r2SCAN run on Ru2Zn3Sn2 [Pnma], (101) surface, ending in Zn over Ru finished: E_vac − E_F = 4.2 eV
r2SCAN run on PrCuIn [P-62m], (11-21) surface, outermost layer CuIn, subsurface Pr finished: E_vac − E_F = 3.9 eV
r2SCAN run on Ti2InN [P6_3/mmc], (0001) surface, outermost layer In, subsurface Ti finished: E_vac − E_F = 3.9 eV
r2SCAN run on Sc4BiS2 [Cmcm], (001) surface, ending in ScBi over Sc finished: E_vac − E_F = 3.3 eV
r2SCAN run on YSi3 [I4/mmm], (001) surface, outermost layer Y, subsurface 4 Si finished: E_vac − E_F = 3.4 eV
r2SCAN run on Mg3Ti2Al18 [Fd-3m], (100) surface, outermost layer MgAl4, subsurface 2 Al finished: E_vac − E_F = 4.0 eV
r2SCAN run on EuPt2 [Fd-3m], (110) surface, ending in Pt over EuPt finished: E_vac − E_F = 4.4 eV
r2SCAN run on VAl10 [Fd-3m], (110) surface, ending in VAl5 over 5 Al finished: E_vac − E_F = 4.4 eV
r2SCAN run on Hf2S3 [Cc], (33-1) surface, outermost layer Hf0.25S0.5 (out of Hf2S3), subsurface Hf1.5S2 (out of Hf2S3) and Hf2S3 finished: E_vac − E_F = 3.7 eV
r2SCAN run on ordered Sc3.5Ga1.5N [Cmmm], (110) surface, outermost layer a half layer of Ga, subsurface Sc finished: E_vac − E_F = 3.5 eV
r2SCAN run on CeRu4P12 [Im-3], (110) surface, outermost layer 2 P, subsurface Ru2P2 finished: E_vac − E_F = 4.8 eV
r²SCAN+rVV10 run on BaPd2SnBi [P21/m], (010) surface, ending in BaPd2SnBi over BaPd2SnBi finished: E_vac − E_F = 3.8 eV